{"formula": "clean Al(111) single-crystal surface", "case": "ordered monolayer of the thiol C2H6S (R-SH → RS* + ½ H2, R = ethyl), 4.84 molecules/nm², 1 per cell", "xc": "BEEF-vdW on rev-vdW-DF2 geometries", "remark": "not checked against measurements; a thicker slab binds a little more weakly", "average reaction energy per adsorbate (uncoated surface and gas as reference, negative = favourable) [eV]": -1.06}
{"formula": "bare rutile TiO2(110)", "case": "ordered monolayer of the amine C10H6F17N (R-NH2 → RNH2*, R = 1H,1H,2H,2H-perfluorodecyl), 2.09 molecules per nm², 2 per cell", "xc": "optB88-vdW on rev-vdW-DF2 geometries", "remark": "not checked against measurements; sensitive to the slab's thickness", "average reaction energy per adsorbate (uncoated surface and gas as reference, negative = favourable) [eV]": -2.56}
{"formula": "clean NiAl(110)", "case": "ordered monolayer of the phosphonic acid C12H24F3O3P (R-PO(OH)2 → RPO3H* + ½ H2, R = 12,12,12-trifluorododecyl), 4.33 molecules/nm², 1 per cell", "xc": "optB88-vdW on rev-vdW-DF2 geometries", "remark": "not checked against measurements", "average reaction energy per adsorbate (uncoated surface and gas as reference, negative = favourable) [eV]": -3.92}
{"formula": "bare hexagonal La2O3(0001)", "case": "ordered monolayer of the carboxylic acid C13H26O2 (R-COOH → RCOO* + H*, R = dodecyl, H* on a surface anion), 3.74 molecules per nm², 2 per cell", "xc": "optB88-vdW on rev-vdW-DF2 geometries", "remark": "not checked against measurements; includes a rearrangement of the surface", "average reaction energy per adsorbate (uncoated surface and gas as reference, negative = favourable) [eV]": -3.39}
{"formula": "clean Ru(0001) single-crystal surface", "case": "ordered monolayer of the sulfonic acid C6H6O3S (R-SO3H → RSO3* + ½ H2, R = phenyl), 4.54 molecules/nm², 2 per cell", "xc": "rev-vdW-DF2", "remark": "not checked against measurements", "average reaction energy per adsorbate (uncoated surface and gas as reference, negative = favourable) [eV]": -2.14, "ΔE_rxn per unit area (vs uncoated surface + gas, negative if exothermic) [eV/nm²]": -9.7, "work function of the bare surface [eV]": 5.33}
{"formula": "bare Nb(110)", "case": "ordered monolayer of the thiol C10H5F17S (R-SH → RS* + ½ H2, R = 1H,1H,2H,2H-perfluorodecyl), 2.61 molecules per nm², 1 per cell", "xc": "r2SCAN+rVV10 on rev-vdW-DF2 geometries", "remark": "not checked against measurements", "average reaction energy per adsorbate (uncoated surface and gas as reference, negative = favourable) [eV]": -3.77, "work function of the bare surface [eV]": 4.68}
{"formula": "clean Ni(111) single-crystal surface", "case": "ordered monolayer of the alkyne C8H6 (R-C≡CH → RCC* + ½ H2, R = phenyl), 3.21 molecules/nm², 1 per cell", "xc": "r2SCAN+rVV10 on rev-vdW-DF2 geometries", "remark": "not checked against measurements", "average reaction energy per adsorbate (uncoated surface and gas as reference, negative = favourable) [eV]": -2.31, "work function of the bare surface [eV]": 5.01}
{"formula": "bare tetragonal SrTiO3(001), SrO-ended", "case": "ordered monolayer of the sulfonic acid C12H26O3S (R-SO3H → RSO3* + H*, R = dodecyl, H* on a surface anion), 2.2 molecules/nm², 2 per cell", "xc": "r2SCAN+rVV10 on rev-vdW-DF2 geometries", "remark": "not checked against measurements", "average reaction energy per adsorbate (uncoated surface and gas as reference, negative = favourable) [eV]": -3.97}
{"formula": "clean Ta(110) single-crystal surface", "case": "ordered monolayer of the carboxylic acid C5H10O2 (R-COOH → RCOO* + ½ H2, R = butyl), 3.72 molecules/nm², 2 per cell", "xc": "rev-vdW-DF2", "remark": "not checked against measurements; a carboxylate has bent over, and binds through its carbon too", "average reaction energy per adsorbate (uncoated surface and gas as reference, negative = favourable) [eV]": -3.73, "ΔE_rxn per unit area (vs uncoated surface + gas, negative if exothermic) [eV/nm²]": -13.9}
{"formula": "clean Ir(111) single-crystal surface", "case": "ordered monolayer of the carboxylic acid C12H25NO2 (R-COOH → RCOO* + ½ H2, R = 11-aminoundecyl), 3.93 molecules/nm², 1 per cell", "xc": "BEEF-vdW on rev-vdW-DF2 geometries", "remark": "not checked against measurements; a thicker slab probably binds a little more strongly", "average reaction energy per adsorbate (uncoated surface and gas as reference, negative = favourable) [eV]": -1.25}
{"formula": "Ta-terminated (0001) face of θ-TaN", "case": "ordered monolayer of the phosphonic acid C4H11O3P (R-PO(OH)2 → RPO3H* + ½ H2, R = butyl), 3.84 molecules/nm², 2 per cell", "xc": "optB88-vdW on rev-vdW-DF2 geometries", "remark": "not checked against measurements; the uncoated surface has a lower, rebuilt form; a head's P has sunk onto the metal, so it's no plain phosphonate; a proton has passed between the heads, so the equation gives their average form", "average reaction energy per adsorbate (uncoated surface and gas as reference, negative = favourable) [eV]": -3.80}
{"formula": "bare monoclinic ZrO2(001) substrate", "case": "ordered monolayer of the carboxylic acid C11H5F17O2 (R-COOH → RCOO* + H*, R = 1H,1H,2H,2H-perfluorodecyl, H* on a surface anion), 2.48 molecules/nm², 2 per cell", "xc": "optB88-vdW on rev-vdW-DF2 geometries", "remark": "not checked against measurements; the surface may rebuild to a lower form; includes a rearrangement of the surface", "average reaction energy per adsorbate (uncoated surface and gas as reference, negative = favourable) [eV]": -3.63}
{"formula": "Al2O3(1-102) (α phase, clean surface)", "case": "ordered monolayer of the thiol C12H26S (R-SH → RS* + H*, R = dodecyl, H* on a surface anion), 4.11 molecules/nm², 1 per cell", "xc": "r2SCAN+rVV10 on rev-vdW-DF2 geometries", "remark": "not checked against measurements", "average reaction energy per adsorbate (uncoated surface and gas as reference, negative = favourable) [eV]": -2.57}
{"formula": "clean Mo(110) single-crystal surface", "case": "ordered monolayer of the alcohol C8H18O (R-OH → RO* + ½ H2, R = octyl), 3.58 molecules/nm², 1 per cell", "xc": "r2SCAN+rVV10 on rev-vdW-DF2 geometries", "remark": "not checked against measurements", "average reaction energy per adsorbate (uncoated surface and gas as reference, negative = favourable) [eV]": -2.41, "work function of the bare surface [eV]": 4.76}
{"formula": "clean RuO2(110)", "case": "ordered monolayer of the phosphonic acid C8H19O3P (R-PO(OH)2 → RPO3H* + H*, R = octyl, H* on a surface anion), 3.4 molecules/nm², 2 per cell", "xc": "rev-vdW-DF2", "remark": "not checked against measurements; r2SCAN+rVV10's magnetism here may be an artefact; without spin, though the layer may be magnetic", "average reaction energy per adsorbate (uncoated surface and gas as reference, negative = favourable) [eV]": -3.60, "ΔE_rxn per unit area (vs uncoated surface + gas, negative if exothermic) [eV/nm²]": -12.2}
{"formula": "β-Si3N4(0001) surface with 6.0 OH/nm² and 6.0 NH/nm²", "case": "ordered monolayer of the silanetriol C11H27NO3Si (O-H* + R-Si(OH)3 → O-Si(OH)2R* + H2O, R = 11-aminoundecyl), 4 molecules/nm², 2 per cell", "xc": "BEEF-vdW on rev-vdW-DF2 geometries", "remark": "not checked against measurements; the silanes aren't cross-linked; the uncoated surface has a lower, rebuilt form", "average reaction energy per adsorbate (uncoated surface and gas as reference, negative = favourable) [eV]": -0.81}
{"formula": "clean AlN(10-10)", "case": "ordered monolayer of the amine C8H19N (R-NH2 → RNH2*, R = octyl), 2.59 molecules/nm², 2 per cell", "xc": "r2SCAN+rVV10 on rev-vdW-DF2 geometries", "remark": "not checked against measurements; protons moved, so the layer isn't quite the equation's product", "average reaction energy per adsorbate (uncoated surface and gas as reference, negative = favourable) [eV]": -3.23}
{"formula": "bare Co(0001)", "case": "ordered monolayer of the phosphonic acid C10H6F17O3P (R-PO(OH)2 → RPO3H* + ½ H2, R = 1H,1H,2H,2H-perfluorodecyl), 3.17 molecules per nm², 1 per cell", "xc": "BEEF-vdW on rev-vdW-DF2 geometries", "remark": "not checked against measurements", "average reaction energy per adsorbate (uncoated surface and gas as reference, negative = favourable) [eV]": -2.03, "work function of the bare surface [eV]": 5.14}
{"formula": "bare Pt(111)", "case": "ordered monolayer of the carboxylic acid C12H24O3 (R-COOH → RCOO* + ½ H2, R = 11-hydroxyundecyl), 4.28 molecules per nm², 2 per cell", "xc": "rev-vdW-DF2", "remark": "not checked against measurements", "average reaction energy per adsorbate (uncoated surface and gas as reference, negative = favourable) [eV]": -1.19, "ΔE_rxn per unit area (vs uncoated surface + gas, negative if exothermic) [eV/nm²]": -5.1, "work function of the bare surface [eV]": 5.98}
{"formula": "uncoated rutile-phase SnO2(110)", "case": "ordered monolayer of the carboxylic acid C7H6O2 (R-COOH → RCOO* + H*, R = phenyl, H* on a surface anion), 4.66 molecules/nm², 2 per cell", "xc": "optB88-vdW on rev-vdW-DF2 geometries", "remark": "not checked against measurements; sensitive to the slab's thickness", "average reaction energy per adsorbate (uncoated surface and gas as reference, negative = favourable) [eV]": -2.50}
{"formula": "4H-SiC (0001) bearing a single OH on each uppermost Si atom", "case": "ordered monolayer of the aminosilane C16H21NSi (O-H* + R-SiMe2(NMe2) → O-SiMe2R* + HNMe2, R = biphenyl-4-yl), 3.05 molecules/nm², 2 per cell", "xc": "rev-vdW-DF2", "remark": "not checked against measurements; on the hexagonally stacked one of this polytype's two terraces", "average reaction energy per adsorbate (uncoated surface and gas as reference, negative = favourable) [eV]": -0.32, "ΔE_rxn per unit area (vs uncoated surface + gas, negative if exothermic) [eV/nm²]": -1.0}
{"formula": "bare Rh(111)", "case": "ordered monolayer of the phosphonic acid C8H19O3P (R-PO(OH)2 → RPO3* + H2, R = octyl), 4.02 molecules per nm², 1 per cell", "xc": "rev-vdW-DF2", "remark": "not checked against measurements", "average reaction energy per adsorbate (uncoated surface and gas as reference, negative = favourable) [eV]": -1.40, "ΔE_rxn per unit area (vs uncoated surface + gas, negative if exothermic) [eV/nm²]": -5.6, "work function of the bare surface [eV]": 5.46}
{"formula": "clean Au(111) single-crystal surface", "case": "ordered monolayer of the alcohol C12H26O (R-OH → RO* + ½ H2, R = dodecyl), 5.49 molecules/nm², 2 per cell", "xc": "rev-vdW-DF2", "remark": "not checked against measurements; without the herringbone reconstruction", "average reaction energy per adsorbate (uncoated surface and gas as reference, negative = favourable) [eV]": -0.11, "ΔE_rxn per unit area (vs uncoated surface + gas, negative if exothermic) [eV/nm²]": -0.6, "work function of the bare surface [eV]": 5.47}
{"formula": "bare β-Ga2O3(010)", "case": "ordered monolayer of the thiol C8H18S (R-SH → RS* + H*, R = octyl, H* on a surface anion), 2.91 molecules/nm², 2 per cell", "xc": "rev-vdW-DF2", "remark": "not checked against measurements; the uncoated surface has a lower, rebuilt form", "average reaction energy per adsorbate (uncoated surface and gas as reference, negative = favourable) [eV]": -2.82, "ΔE_rxn per unit area (vs uncoated surface + gas, negative if exothermic) [eV/nm²]": -8.2}
{"formula": "bare RuAl(110)", "case": "ordered monolayer of the carboxylic acid C12H25NO2 (R-COOH → RCOO* + ½ H2, R = 11-aminoundecyl), 5.32 molecules per nm², 2 per cell", "xc": "r2SCAN+rVV10 on rev-vdW-DF2 geometries", "remark": "not checked against measurements; r2SCAN+rVV10's magnetism here may be an artefact", "average reaction energy per adsorbate (uncoated surface and gas as reference, negative = favourable) [eV]": -2.44, "work function of the bare surface [eV]": 4.81}
{"formula": "clean W(110) single-crystal surface", "case": "ordered monolayer of the phosphonic acid C11H23O3P (R-PO(OH)2 → RPO3H* + ½ H2, R = undec-10-enyl), 4.72 molecules/nm², 1 per cell", "xc": "rev-vdW-DF2", "remark": "not checked against measurements", "average reaction energy per adsorbate (uncoated surface and gas as reference, negative = favourable) [eV]": -3.70, "ΔE_rxn per unit area (vs uncoated surface + gas, negative if exothermic) [eV/nm²]": -17.5, "work function of the bare surface [eV]": 5.07}